Stillinger-Weber (force field) predicts that ordered Cd0.5Zn0.25Hg0.25S0.5Se0.5 [Pm] (superlattice with 1/1 periodicity) has a Hill-averaged shear modulus G_H of 31.46 GPa, a Young's modulus (Voigt–Reuss–Hill average) of 81.17 GPa, a Hill-averaged Poisson ratio of 0.290, a longitudinal sound velocity v_l (polycrystalline) of 4.235 km/s, a S-wave velocity of the polycrystalline material of 2.303 km/s and a Θ_D (elastic) of 261.8 K. PET-OMat-S (machine-learned potential) gives HfNbZrCN2 [P4/mmm] (superlattice with 1/1 periodicity) a Hill-averaged shear modulus G_H of 146.8 GPa and a Young's modulus (Voigt–Reuss–Hill average) of 368.3 GPa.